DFT results

HfNi5P2 [Immm]
functional: r2SCAN meta-GGA
formation enthalpy: -0.65 eV per atom

Ru2Ga2Cu3CaO12 [C2/m]
functional: r2SCAN meta-GGA
formation enthalpy: -1.49 eV per atom

Ba4IrCuZn2 [P-6m2]
functional: r2SCAN+rVV10
formation enthalpy: -0.19 eV per atom

TiCo2Al5 [I4/mmm]
functional: r2SCAN meta-GGA
formation enthalpy: -0.47 eV per atom

Sc4GeSe2 [Cmcm]
functional: r2SCAN meta-GGA
formation enthalpy: -1.32 eV per atom

W5ZnCu4O20 [P1]
functional: r2SCAN+U
formation enthalpy: -1.81 eV per atom

Ga3Rh4MgLa2 [P-4m2]
functional: r2SCAN meta-GGA
formation enthalpy: -0.82 eV per atom

C7H5CuN5O3 [P-1]
functional: r2SCAN+rVV10
formation enthalpy: -0.21 eV per atom

Sn2SrS4 [Pnma]
functional: r2SCAN+rVV10
formation enthalpy: -1.02 eV per atom

Ac3CeNa4S8 [R-3m]
functional: r2SCAN+rVV10
formation enthalpy: -2.09 eV per atom

Na2NbReO6 [P21/c]
functional: r2SCAN meta-GGA
formation enthalpy: -2.29 eV per atom

Au2Na3RbSb2 [Pm]
functional: r2SCAN+rVV10
formation enthalpy: -0.49 eV per atom

K3AmP2O8 [P2_1/m]
functional: r2SCAN meta-GGA
formation enthalpy: -2.70 eV per atom

Bi2SnSr2 [P4/mbm]
functional: r2SCAN+rVV10
formation enthalpy: -0.73 eV per atom

Ca2BaGeBr8 [P2/m]
functional: r2SCAN+rVV10
formation enthalpy: -1.86 eV per atom

InBeKF4 [P2_1/m]
functional: r2SCAN+rVV10
formation enthalpy: -2.94 eV per atom

Al6TaHf [P4/mmm]
functional: r2SCAN meta-GGA
formation enthalpy: -0.40 eV per atom

Ga3Mo2Hf4C3 [C2/c]
functional: r2SCAN meta-GGA
formation enthalpy: -0.67 eV per atom

PtIr2Ca8 [Cm]
functional: r2SCAN meta-GGA
formation enthalpy: -0.39 eV per atom

Al4Y3Ge2 [P-62m]
functional: r2SCAN meta-GGA
formation enthalpy: -0.64 eV per atom

C8H14N4OS [P-1]
functional: r2SCAN+rVV10
formation enthalpy: -0.11 eV per atom

Sr2RuIrSi2 [P-4m2]
functional: r2SCAN meta-GGA
formation enthalpy: -0.75 eV per atom

ZnAuRhHf [I-4m2]
functional: r2SCAN meta-GGA
formation enthalpy: -0.61 eV per atom

Rb2PtO6H6 [R-3]
functional: r2SCAN meta-GGA
formation enthalpy: -1.20 eV per atom

DyPmO2Se [P2_1/m]
functional: r2SCAN meta-GGA
formation enthalpy: -3.39 eV per atom

InOAt [Pmmn]
functional: r2SCAN+rVV10
formation enthalpy: -1.18 eV per atom

LaMg3Ag2 [C2/m]
functional: r2SCAN meta-GGA
formation enthalpy: -0.17 eV per atom

MnInTiS3 [Cmcm]
functional: r2SCAN meta-GGA
formation enthalpy: -1.08 eV per atom

Pa2AlMnO8 [C2/m]
functional: r2SCAN meta-GGA
formation enthalpy: -3.23 eV per atom

AuRhV3 [I4mm]
functional: r2SCAN meta-GGA
formation enthalpy: -0.22 eV per atom

FeCo2Ni [P4/mmm]
functional: r2SCAN meta-GGA
formation enthalpy: -0.06 eV per atom

Nb5SiAs2 [I4/mcm]
functional: r2SCAN meta-GGA
formation enthalpy: -0.69 eV per atom